Crystal  Symmetry  Method  Static index of refraction (electronic only)  High-frequency dielectric constant  n(589 nm)  Δn(λ → ∞)  Refractive-index anisotropy at 589 nm  Abbe number (νd)
KN2H6I  C2/c  r2SCAN+rVV10 shifted to the HSE06 gap  1.66  2.77  1.70  0.048  0.054  31